Within PBE+U, Co₂K₂F₇ in C2 is found to have a total magnetic moment per atom of 0.27 Bohr magnetons per atom.
rock-salt europous oxide (uniaxial [111] strain of -0.5%) was studied in DFT-PBE, where its total magnetic moment per atom equals 3.47 Bohr magnetons per atom. Experimentally, unstrained EuO (NaCl type, Fm-3m) has a saturation moment per atom of 3.35 μB (0 K).
Within PW91, Ni₄Pd in R3̄m (FM) is found to have a total magnetic moment per atom of 0.56 Bohr magnetons per atom.
manganese germanium nitride (MnGeN₂) in P3m1 ((0001) plane strained biaxially by +2%, remaining dimensions unchanged) was studied in DFT-PBE (remark: not the ground state; doubtful), where its total magnetic moment per atom equals 0.79 Bohr magnetons per atom.
Within HSEsol, a free-standing 2D crystal of CuCaCl₄ is found to have a total magnetic moment per atom of 0.17 Bohr magnetons per atom.
Within optB88-vdW, Fe2CoNi in P4/mmm is found to have a total magnetic moment per atom of 1.71 Bohr magnetons per atom.
AuCo4In3 in P-6m2 (at 7.5 GPa) was studied in DFT-PBEsol, where its total magnetic moment per atom equals 0.83 Bohr magnetons per atom.
Ni₂LiNaF₇ in C2/m was studied in DFT-r2SCAN, where its total magnetic moment per atom equals 0.19 Bohr magnetons per atom.
Ni₃CrZn₂O₈ in R3̄m was studied in DFT-r2SCAN, where its total magnetic moment per atom equals 0.43 Bohr magnetons per atom.
Within DFT-r2SCAN, cobalt rhodium oxide (CoRh₂O₄) in Fd3̄m (+1% biaxial strain parallel to (001)) is found to have a total magnetic moment per atom of 0.00 Bohr magnetons per atom.
Within r²SCAN0, rutile iron difluoride (uniaxial [100] strain of -1%) is found to have a total magnetic moment per atom of 0.00 Bohr magnetons per atom. In the lab, FeF2 (amorphous) shows a saturation moment per atom of 1.3 μB (film, approximate; saturated at high field, below 21 K, magnetization).
Within RPBE, Ni₅PtFe₂Mn₂ in P4mm (uniaxial [001] strain of +1%) is found to have a total magnetic moment per atom of 1.60 Bohr magnetons per atom.
Ni₃SO₆ in R3 (FM) was studied in DFT-r2SCAN, where its total magnetic moment per atom equals 0.60 Bohr magnetons per atom.
CsCl-type DyMg was studied in DFT-PBEsol, where its total magnetic moment per atom equals 2.42 Bohr magnetons per atom.
Ti3Ru2Al3 in Pmm2 (+1.6% uniaxial strain along [100]) was studied in DFT-PBE, where its total magnetic moment per atom equals 0.09 Bohr magnetons per atom.
A free-standing 2D crystal of manganese diiodide (MnI₂) was studied in MS2, where its total magnetic moment per atom equals 0.00 Bohr magnetons per atom.